* TlSe-type thallium indium telluride, at a pressure of 4.5 GPa: r²SCAN (remark: without LO-TO splitting) top zone-centre optical mode 201 1/cm
* Rb2MgCl4 (I4/mmm): vdW-DF-cx formation energy per atom -2.4 eV per atom
* MgLa2ZrO6 (C2/m): rVV10 (remark: doubtful) hole effective mass mh* harmonically averaged over directions 2.054 m_0
* ordered Bi2S0.5Se0.5Te2 (Pm): PET-OMAD-S+D3(BJ) (machine-learned potential) incompressibility 47 GPa
* Mg2SiO4 (Fd-3m): PBE0-1/3 calculated energy gap 8.6 eV [experiment: Mg2SiO4 (forsterite, Pnma): band gap = 8.7 eV (300 K, normal-incidence specular reflectance)]
* ZrRuRh2B (P4/mmm): revTPSS formation energy per atom -0.7 eV per atom
* ZrCu2Ge (P63/mmc): MACE-MPA-0 (machine-learned potential) formation energy per atom -0.3 eV per atom
* LaRu2RhB2 (Cmmm), lattice parameters set to YRu2RhB2 values: revTPSS average DOS within approximately ±0.2 eV of the Fermi level 0.472 states/eV per atom
* ordered SrZnGe0.5Sn0.5 (P-6m2), lattice parameters set to Ba2Zn2GeSn values: r²SCAN (remark: doubtful) electrical resistivity at 300 K 108 μΩ-cm
* Ga2ScAsS3 (Cm): r²SCAN V/N 25 Å³ per atom
* Ga2Al2P3Sb (R3m): r²SCAN V/N 22 Å³ per atom
* KAgTe (P-6m2): r²SCAN V/N 32 Å³ per atom